{"compound": "ordered Hf0.5Zr0.5O2", "space_group": "Pc, No. 7", "system": "(Sc_Hf–H_i) defect complex, polar orthorhombic phase, Hf and Zr in alternate (001) planes, charge +1, spin 1/2, about C1 symmetry, nucleus: H with 1 O at 0.98 Å, 1 Sc at 2.28 Å and 1 Zr at 2.49 Å, part of the defect, 3.14 Å from the atom with the most spin", "method": "PBEsol on HSE06 geometries", "isotropic ¹H hyperfine coupling a [MHz]": -0.27, "axial ¹H hyperfine coupling b (A∥ = a + 2b) [MHz]": 1.38, "net spin on the atom (in its Voronoi cell) [electrons]": 0.000}
{"compound": "alpha-aluminum oxide", "system": "(Ga_Al–H_i) defect complex, charge 0, spin 1/2, about C3 symmetry, nucleus: H with 1 Ga at 1.86 Å, 1 Al at 1.96 Å and 6 O at 2.02 to 2.07 Å, part of the defect and with the most spin", "method": "PBEsol on HSE06 geometries", "remark": "this charge is never the stable one", "isotropic ¹H hyperfine coupling a [MHz]": 1231, "axial ¹H hyperfine coupling b (A∥ = a + 2b) [MHz]": 7.92, "net spin on the atom (in its Voronoi cell) [electrons]": 0.586}